First-principles data

When a carbon-on-nitrogen substitution (CN) (next to 3 In and 3 Sc) in rhombohedral YScIn₂N₄ in R-3m (substitution level 1/16) is calculated with DFT-PBE, the substitutional energy is 3.13 eV.

We ran DFT (r2SCAN) on the (10-10) facet of hexagonal MgCo₂ in P6₃/mmc (film 12.3 angstroms in thickness) and found that its magnetization M is 1.07 μB per atom.